Computed values

HSE run on TiMo2Al8 (Cm), Ta substituting for Ti, 1 in 5 finished: DOS within ~0.4 eV of EF = 0.272 states/eV per atom
GGA-PBEsol run on monoclinic tin germanide (Sn3Ge2) (Cm, #8) finished: DOS within ~0.4 eV of EF = 0.119 states/eV per atom